The reaction O-H* + GeF4 → O-GeF3* + HF (first ligand exchange) on hydroxylated α-Al2O3(0001) with 15.3 bridging OH per nm² (computational cell spanning 1.37 nm^2) was studied in r²SCAN+rVV10 (remark: this method missed its lab check on barriers; the path ends above the lowest product, and the step's own rise may be far lower), where its overall activation energy (maximum energy increase from any state to any later state, including desorption) equals 1.21 eV.
Within HSE06-D3(BJ)//r²SCAN+rVV10, the ligand transfer F* + SiI(CH3)3 → I* + SiF(CH3)3, which hands I to a top Zn atom (originally bonded to 4 F and 1 O) on fluorinated wurtzite ZnO(10-10), with 11.9 F per nm² (1.34 nm² cell) (remark: r2SCAN+rVV10 missed its lab check on barriers; a higher saddle may lie on the way; a more strongly bound state lies off this path; the surface is metastable, as it has a lower form) is found to have an overall energy barrier, desorption included (largest energy rise from any state to any later state) of 0.55 eV.